Ag10SiGe (space group Imm2); PET-OMat-S (machine-learned potential); GH 16.98 GPa; Young's modulus (Voigt–Reuss–Hill average) 47.89 GPa; maximum zone-centre vibrational frequency of the computational cell 172.2 cm⁻¹; enthalpy of mixing ΔH_mix from the P-62m end members Ag5Si and Ag5Ge 0.179 meV atom⁻¹; Poisson's ratio (Voigt–Reuss–Hill average) 0.410; polycrystalline longitudinal sound velocity 3.454 km s⁻¹
In5GaAs2Sb4 (space group C2); PBEsol; GH 22.98 GPa; Young's modulus (Voigt–Reuss–Hill average) 59.37 GPa; Poisson's ratio (Voigt–Reuss–Hill average) 0.292; empirically estimated Vickers hardness 3.469 GPa; polycrystalline longitudinal sound velocity 3.717 km s⁻¹; transverse elastic wave velocity in the polycrystal 2.015 km s⁻¹
barium platinum oxide (BaPtO3) (space group Cmcm); PBEsol; GH 63.22 GPa; Young's modulus (Voigt–Reuss–Hill average) 167.0 GPa; Poisson's ratio (Voigt–Reuss–Hill average) 0.321; polycrystalline longitudinal sound velocity 5.056 km s⁻¹; transverse elastic wave velocity in the polycrystal 2.595 km s⁻¹
scandium indium lead iodide (ScInPbI6) (space group P312); PET-OMat-S (machine-learned potential); GH 4.41 GPa; Young's modulus (Voigt–Reuss–Hill average) 11.68 GPa; stiffness matrix element C11 21.93 GPa; stiffness matrix element C12 12.42 GPa; stiffness matrix element C13 7.35 GPa; stiffness matrix element C33 11.07 GPa
titanium silver nitride (Ti3AgN2) (space group P63/mmc); MACE-MPA-0 (machine-learned potential); GH 69.93 GPa; Young's modulus (Voigt–Reuss–Hill average) 183.0 GPa; stiffness matrix element C11 290.8 GPa; stiffness matrix element C12 92.37 GPa; stiffness matrix element C13 104.5 GPa; stiffness matrix element C33 252.5 GPa
MgHg5Se4Te2 (space group P3m1); PBEsol; GH 13.04 GPa; Young's modulus (Voigt–Reuss–Hill average) 35.73 GPa; stiffness matrix element C11 65.31 GPa; stiffness matrix element C12 40.81 GPa; stiffness matrix element C13 32.10 GPa; stiffness matrix element C33 72.25 GPa
Sc3Sb2Te (space group P-3m1); SevenNet-0 (machine-learned potential); GH 21.34 GPa; Young's modulus (Voigt–Reuss–Hill average) 56.78 GPa; stiffness matrix element C11 79.57 GPa; stiffness matrix element C12 34.27 GPa; stiffness matrix element C13 49.25 GPa; stiffness matrix element C33 81.77 GPa
MgNbRuIr (space group F-43m); LDA; GH 110.2 GPa; Young's modulus (Voigt–Reuss–Hill average) 285.9 GPa; stiffness matrix element C11 372.2 GPa; stiffness matrix element C12 167.9 GPa; stiffness matrix element C44 115.8 GPa; Poisson's ratio (Voigt–Reuss–Hill average) 0.298
B5N4P (space group I-4m2); SevenNet-l3i5 (machine-learned potential) (remark: doubtful: it relaxed to a cell whose proportions differ from the given one's by over 8%); GH 202.4 GPa; Young's modulus (Voigt–Reuss–Hill average) 511.5 GPa; stiffness matrix element C11 692.3 GPa; stiffness matrix element C12 101.8 GPa; stiffness matrix element C13 260.1 GPa; stiffness matrix element C33 627.6 GPa
Ag2SiTeO6 (space group R3); SevenNet-0 (machine-learned potential); GH 20.57 GPa; Young's modulus (Voigt–Reuss–Hill average) 57.56 GPa; stiffness matrix element C11 194.6 GPa; stiffness matrix element C12 97.27 GPa; stiffness matrix element C13 50.27 GPa; stiffness matrix element C33 119.0 GPa
La2YF3At6 (space group Cm); PET-MAD-S 1.6+D3(BJ) (machine-learned potential); GH 12.67 GPa; Young's modulus (Voigt–Reuss–Hill average) 32.68 GPa; maximum zone-centre vibrational frequency of the computational cell 259.0 cm⁻¹; enthalpy of mixing ΔH_mix from the R3m end members LaFAt2 and YFAt2 16.18 meV atom⁻¹; Poisson's ratio (Voigt–Reuss–Hill average) 0.290
Ba2NiCuAs2 (space group P-6m2); PET-OMat-S (machine-learned potential); GH 29.30 GPa; Young's modulus (Voigt–Reuss–Hill average) 74.73 GPa; stiffness matrix element C11 101.0 GPa; stiffness matrix element C12 42.53 GPa; stiffness matrix element C13 30.68 GPa; stiffness matrix element C33 91.32 GPa
Hf4SbC2As (space group P-6m2); MACE-MPA-0 (machine-learned potential); GH 88.03 GPa; Young's modulus (Voigt–Reuss–Hill average) 224.6 GPa; stiffness matrix element C11 268.3 GPa; stiffness matrix element C12 110.0 GPa; stiffness matrix element C13 120.8 GPa; stiffness matrix element C33 262.7 GPa
Y2Zn6Mg intermetallic (space group P-3m1); PET-MAD-S 1.6 (machine-learned potential); GH 21.81 GPa; Young's modulus (Voigt–Reuss–Hill average) 58.93 GPa; stiffness matrix element C11 90.24 GPa; stiffness matrix element C12 45.69 GPa; stiffness matrix element C13 54.31 GPa; stiffness matrix element C33 110.1 GPa
ZrNi4Ga (space group F-43m); PET-OMat-S (machine-learned potential); GH 61.13 GPa; Young's modulus (Voigt–Reuss–Hill average) 162.9 GPa; stiffness matrix element C11 217.7 GPa; stiffness matrix element C12 133.7 GPa; stiffness matrix element C44 78.63 GPa; Poisson's ratio (Voigt–Reuss–Hill average) 0.332
TiRhCo4 intermetallic (space group F-43m); MACE-MPA-0 (machine-learned potential); GH 82.53 GPa; Young's modulus (Voigt–Reuss–Hill average) 218.4 GPa; stiffness matrix element C11 305.4 GPa; stiffness matrix element C12 156.5 GPa; stiffness matrix element C44 88.41 GPa; Poisson's ratio (Voigt–Reuss–Hill average) 0.323
MgIrAgAl intermetallic (space group F-43m); MACE-MPA-0 (machine-learned potential); GH 42.38 GPa; Young's modulus (Voigt–Reuss–Hill average) 114.5 GPa; stiffness matrix element C11 157.5 GPa; stiffness matrix element C12 112.5 GPa; stiffness matrix element C44 64.69 GPa; Poisson's ratio (Voigt–Reuss–Hill average) 0.350
aluminum vanadium oxide (AlVO4) (space group C2/m); SevenNet-l3i5 (machine-learned potential); GH 53.36 GPa; Young's modulus (Voigt–Reuss–Hill average) 142.1 GPa; Poisson's ratio (Voigt–Reuss–Hill average) 0.332; polycrystalline longitudinal sound velocity 7.857 km s⁻¹; transverse elastic wave velocity in the polycrystal 3.945 km s⁻¹; Debye temperature from elastic constants 584.3 K
strontium lead oxide (Sr4PbO5) (space group I4); PBEsol; GH 51.69 GPa; Young's modulus (Voigt–Reuss–Hill average) 130.1 GPa; stiffness matrix element C11 170.0 GPa; stiffness matrix element C12 56.14 GPa; stiffness matrix element C13 50.32 GPa
SrTiPt2Al intermetallic (space group I-4m2); MACE-MPA-0 (machine-learned potential); GH 28.92 GPa; Young's modulus (Voigt–Reuss–Hill average) 77.71 GPa; stiffness matrix element C11 115.6 GPa; stiffness matrix element C12 62.52 GPa; stiffness matrix element C13 69.77 GPa; stiffness matrix element C33 110.1 GPa
MgZn4SSe4 (space group R3m); PET-OMat-S (machine-learned potential); GH 25.24 GPa; Young's modulus (Voigt–Reuss–Hill average) 65.62 GPa; stiffness matrix element C11 94.18 GPa; stiffness matrix element C12 36.87 GPa; stiffness matrix element C13 31.31 GPa; stiffness matrix element C33 105.0 GPa
palladium platinum germanide (PdPt5Ge3) (space group Amm2); PET-OMat-S (machine-learned potential); GH 25.38 GPa; Young's modulus (Voigt–Reuss–Hill average) 72.57 GPa; maximum zone-centre vibrational frequency of the computational cell 239.8 cm⁻¹; Poisson's ratio (Voigt–Reuss–Hill average) 0.429; polycrystalline longitudinal sound velocity 3.683 km s⁻¹; transverse elastic wave velocity in the polycrystal 1.296 km s⁻¹
SrRhNi intermetallic (space group Imma); PET-OMat-S (machine-learned potential); GH 40.77 GPa; Young's modulus (Voigt–Reuss–Hill average) 106.2 GPa; Poisson's ratio (Voigt–Reuss–Hill average) 0.302; polycrystalline longitudinal sound velocity 4.349 km s⁻¹; transverse elastic wave velocity in the polycrystal 2.317 km s⁻¹; Debye temperature from elastic constants 293.2 K
CsScCdCl6 (space group P312); PBEsol; GH 5.93 GPa; Young's modulus (Voigt–Reuss–Hill average) 15.86 GPa; stiffness matrix element C11 30.60 GPa; stiffness matrix element C12 15.68 GPa; stiffness matrix element C13 11.49 GPa
HgZnS2 (space group Cm); PET-OMat-S (machine-learned potential); GH 23.52 GPa; Young's modulus (Voigt–Reuss–Hill average) 62.17 GPa; Poisson's ratio (Voigt–Reuss–Hill average) 0.322; polycrystalline longitudinal sound velocity 3.901 km s⁻¹; transverse elastic wave velocity in the polycrystal 2.000 km s⁻¹; Debye temperature from elastic constants 233.5 K
yttrium tantalum arsenide (YTaAs) (space group I4/mmm); HSEsol; GH 77.40 GPa; Young's modulus (Voigt–Reuss–Hill average) 195.1 GPa; stiffness matrix element C11 202.3 GPa; stiffness matrix element C12 142.1 GPa; stiffness matrix element C13 71.15 GPa; stiffness matrix element C33 247.8 GPa
La2Ir2Ni intermetallic (space group Immm); PET-OMat-S (machine-learned potential); GH 27.08 GPa; Young's modulus (Voigt–Reuss–Hill average) 74.96 GPa; Poisson's ratio (Voigt–Reuss–Hill average) 0.384; polycrystalline longitudinal sound velocity 3.567 km s⁻¹; transverse elastic wave velocity in the polycrystal 1.548 km s⁻¹; Debye temperature from elastic constants 188.1 K
potassium silver rhodium hydride (K2AgRhH6) (space group P-3m1); PBEsol; GH 11.80 GPa; Young's modulus (Voigt–Reuss–Hill average) 30.36 GPa; stiffness matrix element C11 36.10 GPa; stiffness matrix element C12 11.37 GPa; stiffness matrix element C13 0.73 GPa
zirconium indium nitride (Zr3InN) (space group Pm-3m); PBEsol; GH 8.41 GPa; Young's modulus (Voigt–Reuss–Hill average) 24.76 GPa; stiffness matrix element C11 152.8 GPa; stiffness matrix element C12 149.7 GPa; stiffness matrix element C44 21.07 GPa; Poisson's ratio (Voigt–Reuss–Hill average) 0.473
TiAu4Al3 intermetallic (space group P4/mmm); PET-OMat-S (machine-learned potential); GH 23.26 GPa; Young's modulus (Voigt–Reuss–Hill average) 65.61 GPa; stiffness matrix element C11 160.6 GPa; stiffness matrix element C12 90.27 GPa; stiffness matrix element C13 115.2 GPa; stiffness matrix element C33 138.7 GPa
CaMoN2 (space group P63/mmc); PBEsol; GH 162.7 GPa; Young's modulus (Voigt–Reuss–Hill average) 397.2 GPa; stiffness matrix element C11 442.6 GPa; stiffness matrix element C12 155.9 GPa; stiffness matrix element C13 107.9 GPa; stiffness matrix element C33 504.8 GPa
BaSr3AsBiO (space group I4mm); SevenNet-l3i5 (machine-learned potential); GH 18.12 GPa; Young's modulus (Voigt–Reuss–Hill average) 46.59 GPa; stiffness matrix element C11 63.87 GPa; stiffness matrix element C12 27.67 GPa; stiffness matrix element C13 22.17 GPa; stiffness matrix element C33 55.58 GPa